Crystal & Symmetry & Case & Functional & Remark & Ionization potential [eV] \\
\hline
S$_{10}$Sn$_2$Ti$_2$V & No. 12 & ultrathin sheet, layer count 1 & HSEsol & doubtful: this k-mesh is coarse for a metal & 6.75 \\
AsGaInN (11$\bar{2}$0) surface & No. 160 & 9.3 Å thick & HISS & - & 5.10 \\
Ba$_2$HfO$_4$ (001) surface & No. 139 & 20.0 Å thick & PBEsol & - & 3.83 \\
Y5AsSb4 & I4/mmm & (100) surface, 4.3 Å film & r2SCAN & - & 4.44 \\